DFT results

Within LAK on r2SCAN geometries, an O atom (bonded to 2 In and 2 Ga; 3.86 Å from the defect) at interstitial H (charge +1; as a hydroxyl; nearest metals Ga at 2.2 Å, Ga at 2.4 Å, Ga at 2.7 Å, Ga at 2.7 Å and Ga at 2.8 Å) in In-Ga-O in the amorphous phase (In:Ga at. ratio 1:2) (remark: such values missed their lab check; a learned potential made the glass; includes a lasting rearrangement of the glass) is found to have a C_Q(¹⁷O) of -2.46 MHz.
An O atom (neighbours Ga at 1.84 Å (which has 4 O), Zn at 1.91 Å (4 O), Zn at 1.97 Å (5 O), In at 2.63 Å (4 O); H at 2.05 Å; 2.05 Å from the defect) at an O vacancy with one H 3.1 Å away (charge -1; as H on metal; the missing O was bonded to 1 In, 2 Ga and 1 Zn; the metals nearest to the vacant site are Zn at 1.6 Å, In at 2.0 Å, Ga at 2.3 Å, In at 3.2 Å and Ga at 3.4 Å) in amorphous InGaZnO4 of low density (5.24 g/cm³) was studied in r²SCAN (remark: such values missed their lab check; a learned potential made the glass; it may ionize in a larger cell; metals trap two of the electrons, and in HSE06 such forms are almost never as stable as charge +1; the sign means little, as η is near 1), where its C_Q(¹⁷O) equals 2.98 MHz and its electric-field-gradient (EFG) asymmetry η equals 0.89.
An O atom (bonded to 3 Ga; 3.28 Å from the defect) at an O vacancy (charge +2; the missing O was bonded to 3 In and 1 Ga; nearest metals In at 2.4 Å, In at 2.5 Å, In at 2.5 Å, Ga at 2.5 Å and Ga at 3.2 Å) in non-crystalline In–Ga–Zn oxide with [In]:[Ga]:[Zn] = 1:4:1 was studied in HSE06 on r2SCAN geometries (remark: such values missed their lab check; a learned potential made the glass; includes a lasting rearrangement of the glass), where its C_Q(¹⁷O) equals 3.32 MHz.
An O atom (neighbours Zn at 2.00 Å (which has 3 O), Zn at 2.10 Å (4 O), In at 2.10 Å (4 O), In at 2.35 Å (5 O); 2.47 Å from the defect) at an O vacancy holding two H (charge 0; as two H on metals; the missing O was bonded to 1 In, 1 Ga and 1 Zn; nearest metals Ga at 1.8 Å, Zn at 1.9 Å, In at 2.2 Å, Ga at 3.2 Å and Ga at 3.5 Å) in amorphous In-Ga-Zn oxide (In:Ga:Zn = 3:2:1) was studied in LAK on r2SCAN geometries (remark: such values missed their lab check; a learned potential made the glass; the sign means little, as η is near 1), where its C_Q(¹⁷O) equals 1.01 MHz and its electric-field-gradient (EFG) asymmetry η equals 0.83.
An O atom (bonded to 1 In and 2 Ga; 2.60 Å from the defect) at an O vacancy with one H 2.8 Å away (charge -1; as H on metal; the missing O was bonded to 3 In and 1 Ga; the metals nearest to the vacant site are Ga at 1.4 Å, In at 2.0 Å, In at 2.5 Å, In at 3.6 Å and Ga at 3.9 Å) in non-crystalline In–Ga–Zn oxide with [In]:[Ga]:[Zn] = 3:1:1 was studied in r²SCAN (remark: such values missed their lab check; a learned potential made the glass; metals trap two of the electrons, and in HSE06 such forms are almost never as stable as charge +1), where its C_Q(¹⁷O) equals 6.19 MHz and its electric-field-gradient (EFG) asymmetry η equals 0.41.
Within r²SCAN, an O atom (bonded to 1 In, 2 Ga and 1 Zn; 3.25 Å from the defect) at interstitial H (charge -1; as a hydroxyl; nearest metals Ga at 2.4 Å, Ga at 2.5 Å, In at 2.6 Å, Ga at 2.7 Å and In at 2.9 Å) in amorphous In-Ga-Zn oxide (In:Ga:Zn = 2:3:1) (remark: such values missed their lab check; a learned potential made the glass; it may ionize in a larger cell; metals trap two of the electrons, and in HSE06 such forms are almost never as stable as charge +1) is found to have a C_Q(¹⁷O) of 1.46 MHz and an electric-field-gradient (EFG) asymmetry η of 0.53.
Within r²SCAN, an O atom (bonded to 3 Ga; 2.09 Å from the defect) at interstitial H (charge -1; as a hydroxyl; nearest metals Ga at 2.3 Å, Ga at 2.7 Å, Ga at 2.7 Å, Ga at 2.7 Å and In at 2.8 Å) in In-Ga-O in the amorphous phase (In:Ga at. ratio 1:5) (remark: such values missed their lab check; a learned potential made the glass; metals trap two of the electrons, and in HSE06 such forms are almost never as stable as charge +1; includes a lasting rearrangement of the glass) is found to have a C_Q(¹⁷O) of 5.02 MHz and an electric-field-gradient (EFG) asymmetry η of 0.18.
Within HSE06 on r2SCAN geometries, an O atom (of a hydroxyl; neighbours Ga at 1.89 Å (which has 4 O), Ga at 1.90 Å (4 O); H at 0.991 Å; 0.99 Å from the defect) at interstitial H (charge +1; as a hydroxyl; nearest metals Ga at 2.4 Å, Ga at 2.5 Å, Ga at 2.7 Å, Ga at 3.1 Å and Ga at 3.4 Å) in amorphous Ga-Zn oxide (Ga:Zn = 5:1) (remark: such values missed their lab check; a learned potential made the glass; includes a lasting rearrangement of the glass) is found to have a C_Q(¹⁷O) of 7.21 MHz and an electric-field-gradient (EFG) asymmetry η of 0.46.